Calculated properties

Q: What does r²SCAN give for AgAu2Bi2 in P4/mbm?
A: The hyperbolic bandwidth is 0.00 eV and the mean ε2 over 800–2500 nm (interband only, no Drude term) is 46.

Task: estimate the r²SCAN result for Mg3Pd2Cu in P4/mmm.
Answer: hyperbolic bandwidth 0.00 eV and mean ε2 over 800–2500 nm (interband only, no Drude term) 22

Q: What does r²SCAN give for Zr2Co3Si in P6_3/mmc, No. 194?
A: The hyperbolic bandwidth is 0.00 eV and the mean ε2 over 800–2500 nm (interband only, no Drude term) is 49.

Q: What does r²SCAN give for Sc2TaAg in P4/mmm?
A: The hyperbolic bandwidth is 0.00 eV and the mean ε2 over 800–2500 nm (interband only, no Drude term) is 35.

Task: estimate the r²SCAN result for Ag2Zn3 in R-3m.
Answer: hyperbolic bandwidth 0.00 eV and mean ε2 over 800–2500 nm (interband only, no Drude term) 43

Q: What does r²SCAN give for Mg2Ni4Ga3 in Cmce?
A: The hyperbolic bandwidth is 0.00 eV and the mean ε2 over 800–2500 nm (interband only, no Drude term) is 49.

Q: What does r²SCAN give for MgPt5Ag2 in I4/mmm, No. 139?
A: The hyperbolic bandwidth is 0.00 eV and the mean ε2 over 800–2500 nm (interband only, no Drude term) is 57.

Q: What does r²SCAN give for YNiC2 in Amm2, No. 38?
A: The hyperbolic bandwidth is 0.68 eV and the mean ε2 over 800–2500 nm (interband only, no Drude term) is 6.2.

Task: estimate the r²SCAN result for Mg8Ni2In in C2/m.
Answer: hyperbolic bandwidth 0.00 eV and mean ε2 over 800–2500 nm (interband only, no Drude term) 58

Task: estimate the r²SCAN result for Nb6Mo5Cu in Immm, No. 71.
Answer: hyperbolic bandwidth 0.00 eV and mean ε2 over 800–2500 nm (interband only, no Drude term) 71

Task: estimate the r2SCAN+rVV10 result for ZrI3 in P6_3/mcm, No. 193.
Answer: hyperbolic bandwidth 1.13 eV and mean ε2 over 800–2500 nm (interband only, no Drude term) 0.55

Task: estimate the r²SCAN result for Ca4Al3Sn in Pmm2, No. 25.
Answer: hyperbolic bandwidth 0.12 eV and mean ε2 over 800–2500 nm (interband only, no Drude term) 19